Calculated properties

formula; space group; theory; result
Fe₂IrPt₈ intermetallic; C2/m; DFT (r2SCAN); "magnetisation μ_0M 0.66 T; spin polarization at the Fermi level -1 %"
(NH₃OH)₃PO₄; R3c; r2SCAN+rVV10; "mean Bader atomic volume of nitrogen 11.7 Å3; mean Bader atomic volume of hydrogen 2.1 Å3; mean Bader atomic volume of phosphorus 2.9 Å3; mean Bader atomic volume of oxygen 16.1 Å3"
calcium magnesium palladium germanide (CaMg₂Pd₂Ge₂); R3̄m; DFT (r2SCAN); "3d-projected local density of states at the Fermi level per eV per calcium atom 0.43; 4d-projected local density of states at the Fermi level per eV per palladium atom 0.69; 4s-projected local density of states at the Fermi level per eV per germanium atom 0.033; 4p-projected local density of states at the Fermi level per eV per germanium atom 1.50"
thallium chromium oxide (TlCr₃O₈); C2/m; hybrid DFT (HSE06); max abs(m) in Cr atomic spheres 2.36 μ_B
C₁₀H₁₄Cl₆Ga₂S₂; C2/c; r2SCAN+rVV10; cell volume per atom 14.0 Å^3/atom
barium bismuth zinc sulfide (Ba₂BiZnS₅); Cmc2₁; r2SCAN+rVV10; "mean Bader atomic volume of barium 25.7 Å3; mean Bader atomic volume of bismuth 21.1 Å3; mean Bader atomic volume of zinc 13.2 Å3; mean Bader atomic volume of sulfur 29.6 Å3"
HfTiRh₆ intermetallic; P4/mmm; DFT (r2SCAN); cell volume per atom 14.5 Å^3/atom
manganese gallium oxide (Mn₃Ga₂O₈); C2/m; hybrid DFT (HSE06); max abs(m) in Mn atomic spheres 3.28 μ_B
Pb4Ga4GeS12; P-421c; r2SCAN shifted to the HSE06 gap; "refractive index extrapolated to infinite wavelength 2.60; ε_∞ 6.79; optical constant n at 589 nm 2.80; double refraction at long wavelengths 0.028; birefringence at 589 nm 0.039; reciprocal dispersive power 11"
RuRhPt6; C2/m; DFT (r2SCAN); "average net Bader charge per Ru atom 0.54 e; average net Bader charge per Rh atom 0.27 e; average net Bader charge per Pt atom -0.14 e"
Bi2Sn3Te6; R3m; r2SCAN+rVV10; "reflectance (λ = 450 nm) 69 %; reflectance (λ = 550 nm) 62 %; reflectance (λ = 633 nm) 59 %; reflectance (λ = 650 nm) 59 %"
scandium silver sulfide (Sc₂AgS); Cmcm; DFT (r2SCAN); cell volume per atom 19.3 Å^3/atom
TiMoTe₃F; P3m1; r2SCAN+rVV10 shifted to the HSE06 gap; "refractive index extrapolated to infinite wavelength 3.65; ε_∞ 13.3; optical constant n at 589 nm 4.24; double refraction at long wavelengths 0.834; birefringence at 589 nm 1.088; absorption threshold for vertical transitions at α = 1 μm⁻¹ 1.50 eV"
Th₆Si₂PTe₃; C2/m; r2SCAN+rVV10; calculated fundamental gap including spin–orbit effects 0.00 eV
CsGa(SO₄)₂; P3̄; r2SCAN shifted to the HSE06 gap; "absorption threshold for vertical transitions at α = 1 μm⁻¹ 7.67 eV; calculated optical absorption onset relative to E_g 0.63 eV; absorption threshold for vertical transitions at α = 10 μm⁻¹ 8.07 eV; α_dir(589 nm) 0.00 per μm; ideal solar cell efficiency for a 0.5 μm thick absorber with direct absorption only 0.0 %"
MoAl₅ intermetallic; P6₃22; DFT (r2SCAN); "volume-normalised absorption cross-section of a small spherical particle in water over 400–700 nm 6.7 μm²/μm³; volume-normalised absorption cross-section of a small spherical particle in water over 700–1350 nm 2.7 μm²/μm³"